Simulation summary

Within transition-state theory on optB88-vdW//r²SCAN+rVV10, Si(NCO)4 adsorbed on methylated amorphous SiO2 (a model of SiOCH), with 2.8 Si-CH3 and 1.4 OH per nm² (1.45 nm² cell) (remark: not checked against measurements; one patch of a glass that a learned potential made; the slab may have a lower form) is found to have a molecular desorption activation energy from the local Arrhenius slope at 250 °C of 0.95 eV, a log10 of the rate coefficient for molecular desorption in s⁻¹ at 150 °C of 8.2, a log10 of the rate coefficient for molecular desorption in s⁻¹ at 250 °C of 10.3, a log10 of the rate coefficient for molecular desorption in s⁻¹ at 350 °C of 11.8 and a log10 of the rate coefficient for molecular desorption in s⁻¹ at 450 °C of 12.8.
Within transition-state theory on r²SCAN+rVV10, dicarbonyl(methylcyclopentadienyl)(nitrosyl)molybdenum adsorbed on a full inhibitor layer of aniline (bound by aniline → C6H6N* + ½ H2; 4.5 per nm²), less one molecule per cell, on clean TiN(100) (supercell area of 1.78 nm²) (remark: not checked against measurements; its electronic state is in doubt; with estimated vibrations) is found to have a molecular desorption activation energy from the local Arrhenius slope at 250 °C of 0.62 eV, a base-10 logarithm of the Arrhenius A factor for non-dissociative desorption in s⁻¹ at 250 °C of 17.9, a log10 of the rate coefficient for molecular desorption in s⁻¹ at 150 °C of 10.4, a log10 of the rate coefficient for molecular desorption in s⁻¹ at 250 °C of 11.9 and a log10 of the rate coefficient for molecular desorption in s⁻¹ at 350 °C of 12.8.
Tetrakis(dimethylamido)hafnium adsorbed on a full inhibitor layer of butanethiol (bound by BuSH + NH2* → C4H9S* + NH3; 3.4 per nm²), less one molecule per cell, on silicon (100)-(2×1) surface in which every dimer carries one NH2 group and one hydrogen atom (NH2 always on the same side of the row) (supercell area of 1.18 nm²) was studied in transition-state theory on rev-vdW-DF2//r²SCAN+rVV10 (remark: not checked against measurements; with estimated vibrations), where its molecular desorption activation energy from the local Arrhenius slope at 250 °C equals 0.64 eV, its log10 of the rate coefficient for molecular desorption in s⁻¹ at 150 °C equals 11.4 and its log10 of the rate coefficient for molecular desorption in s⁻¹ at 250 °C equals 12.9.
Bis(ethylcyclopentadienyl)ruthenium adsorbed on a full inhibitor layer of 1-hexene (bound by BuCHCH2 → C6H11* + ½ H2; 2.7 per nm²) on pristine Cu(111) (supercell area of 1.48 nm²) was studied in transition-state theory on r²SCAN+rVV10 (remark: not checked against measurements; with estimated vibrations), where its molecular desorption activation energy from the local Arrhenius slope at 250 °C equals 0.79 eV, its base-10 logarithm of the Arrhenius A factor for non-dissociative desorption in s⁻¹ at 250 °C equals 18.2, its log10 of the rate coefficient for molecular desorption in s⁻¹ at 150 °C equals 8.8, its log10 of the rate coefficient for molecular desorption in s⁻¹ at 250 °C equals 10.7 and its log10 of the rate coefficient for molecular desorption in s⁻¹ at 350 °C equals 11.9.
Within transition-state theory on r²SCAN+rVV10, bis(ethylcyclopentadienyl)ruthenium adsorbed on a full inhibitor layer of pyridine (bound by pyridine → C5H4N* + H*; 2.0 per nm²), less one molecule per cell, on a-MoO3 surface (4.1 OH nm⁻²) representing the native oxide of molybdenum (supercell area of 1.46 nm²) (remark: not checked against measurements; one patch of a glass that a learned potential made; with estimated vibrations) is found to have a molecular desorption activation energy from the local Arrhenius slope at 250 °C of 0.87 eV, a base-10 logarithm of the Arrhenius A factor for non-dissociative desorption in s⁻¹ at 250 °C of 18.2, a log10 of the rate coefficient for molecular desorption in s⁻¹ at 150 °C of 7.8, a log10 of the rate coefficient for molecular desorption in s⁻¹ at 250 °C of 9.9 and a log10 of the rate coefficient for molecular desorption in s⁻¹ at 350 °C of 11.2.
Hf(NO3)4 adsorbed on a full inhibitor layer of (dimethylamino)trimethylsilane (bound by SiMe3(NMe2) + H* → SiC3H9* + C2H7N; 2.5 per nm²) on amorphous HfO2 surface bearing 6.7 OH groups per nm² (supercell area of 1.19 nm²) was studied in transition-state theory on r²SCAN+rVV10 (remark: not checked against measurements; it binds more strongly between the inhibitors; one patch of a glass that a learned potential made; rates may be too high at low temperature; with estimated vibrations), where its molecular desorption activation energy from the local Arrhenius slope at 250 °C equals 0.56 eV, its base-10 logarithm of the Arrhenius A factor for non-dissociative desorption in s⁻¹ at 250 °C equals 17.7, its log10 of the rate coefficient for molecular desorption in s⁻¹ at 150 °C equals 11.0, its log10 of the rate coefficient for molecular desorption in s⁻¹ at 250 °C equals 12.3 and its log10 of the rate coefficient for molecular desorption in s⁻¹ at 350 °C equals 13.1.
H2O adsorbed on a full inhibitor layer of methanethiol (bound by MeSH → CH3S* + ½ H2; 6.3 per nm²) on bare Ru(0001) (1.57 nm² cell) was studied in transition-state theory on r²SCAN+rVV10 (remark: this method missed its lab check on layers' densities and losses), where its molecular desorption activation energy from the local Arrhenius slope at 250 °C equals 0.53 eV, its base-10 logarithm of the Arrhenius A factor for non-dissociative desorption in s⁻¹ at 250 °C equals 15.3, its log10 of the rate coefficient for molecular desorption in s⁻¹ at 150 °C equals 8.9, its log10 of the rate coefficient for molecular desorption in s⁻¹ at 250 °C equals 10.2, its log10 of the rate coefficient for molecular desorption in s⁻¹ at 350 °C equals 11.0 and its log10 of the rate coefficient for molecular desorption in s⁻¹ at 450 °C equals 11.5.
Within transition-state theory on rev-vdW-DF2//r²SCAN+rVV10, isopropoxodimethylaluminium adsorbed on a full inhibitor layer of aniline (bound by aniline → C6H6N* + ½ H2; 2.7 per nm²) on bare W(110) (1.48 nm² cell) (remark: not checked against measurements; with estimated vibrations) is found to have a molecular desorption activation energy from the local Arrhenius slope at 250 °C of 1.07 eV, a log10 of the rate coefficient for molecular desorption in s⁻¹ at 150 °C of 7.2, a log10 of the rate coefficient for molecular desorption in s⁻¹ at 250 °C of 9.6 and a log10 of the rate coefficient for molecular desorption in s⁻¹ at 350 °C of 11.3.
Within transition-state theory on rev-vdW-DF2//r²SCAN+rVV10, HfCl4 adsorbed on a full inhibitor layer of acetic acid (bound by AcOH + OH* → C2H3O2* + H2O; 4.5 per nm²), less one molecule per cell, on monoclinic ZrO2(-111), hydroxylated (4.5 bridging OH per nm²) (supercell area of 1.33 nm²) (remark: not checked against measurements; with estimated vibrations) is found to have a molecular desorption activation energy from the local Arrhenius slope at 250 °C of 1.73 eV, a log10 of the rate coefficient for molecular desorption in s⁻¹ at 150 °C of -3.4, a log10 of the rate coefficient for molecular desorption in s⁻¹ at 250 °C of 0.6 and a log10 of the rate coefficient for molecular desorption in s⁻¹ at 350 °C of 3.2.
Within transition-state theory on optB88-vdW//r²SCAN+rVV10, bis(cyclopentadienyl)dihydridomolybdenum adsorbed on a full inhibitor layer of acetic acid (bound by AcOH + NH2* → C2H3O2* + NH3; 4.3 per nm²), less one molecule per cell, on amorphous Si3N4 with 4.3 NH2 and 4.3 NH per nm² (1.16 nm² cell) (remark: not checked against measurements; one patch of a glass that a learned potential made; the slab has a lower form; with estimated vibrations) is found to have a molecular desorption activation energy from the local Arrhenius slope at 250 °C of 0.93 eV, a log10 of the rate coefficient for molecular desorption in s⁻¹ at 150 °C of 5.9, a log10 of the rate coefficient for molecular desorption in s⁻¹ at 250 °C of 8.1 and a log10 of the rate coefficient for molecular desorption in s⁻¹ at 350 °C of 9.5.
Within transition-state theory on r²SCAN+rVV10, MoO2Cl2 adsorbed on a full inhibitor layer of butyltrihydroxysilane (bound by Si(nBu)(OH)3 → SiC4H11O3* + ½ H2; 5.2 per nm²) on pristine Mo(110) (supercell area of 1.54 nm²) (remark: not checked against measurements; the adsorbed precursor is ionized, so this holds only at about one per cell; the reference layer relaxed to a lower form; with estimated vibrations) is found to have a molecular desorption activation energy from the local Arrhenius slope at 400 °C of 0.74 eV, a log10 of the rate coefficient for molecular desorption in s⁻¹ at 250 °C of 9.2, a log10 of the rate coefficient for molecular desorption in s⁻¹ at 400 °C of 10.9 and a log10 of the rate coefficient for molecular desorption in s⁻¹ at 550 °C of 11.9.
Aniline adsorbed on θ-TaN(0001) slab with a complete layer of NH sitting where the next N atoms would be (supercell area of 0.89 nm²) was studied in transition-state theory on optB88-vdW//r²SCAN+rVV10 (remark: not checked against measurements; a structure isn't fully relaxed; its electronic state is in doubt), where its molecular desorption activation energy from the local Arrhenius slope at 250 °C equals 0.56 eV, its log10 of the rate coefficient for molecular desorption in s⁻¹ at 150 °C equals 9.7, its log10 of the rate coefficient for molecular desorption in s⁻¹ at 250 °C equals 11.0, its log10 of the rate coefficient for molecular desorption in s⁻¹ at 350 °C equals 11.9 and its log10 of the rate coefficient for molecular desorption in s⁻¹ at 450 °C equals 12.5.